Simulation summary

formula; case; theory; SiF3 kinetic energy perpendicular to the surface at 14.8 fs [eV]; SiF3 kinetic energy perpendicular to the surface at 31.3 fs [eV]; SiF3 kinetic energy perpendicular to the surface at 50.8 fs [eV]; SiF3 kinetic energy perpendicular to the surface at 73.3 fs [eV]; SiF3 kinetic energy perpendicular to the surface at 101.8 fs [eV]
(110)-oriented Si slab with one Si-H bond per top atom, to which 2.4 HF per nm² is then added; recoil ejection of SiF3 from the surface, kick along the outward normal to the group SiF3 as a whole, which has 1 Si-Si bond to the surface and whose Si lies 0.95 Å below the highest atom, 1.25 nm² cell at 0 K, one trajectory after a recoil of 5.433 eV; r2SCAN molecular dynamics; 4.76; 3.66; 2.57; 1.65; 0.99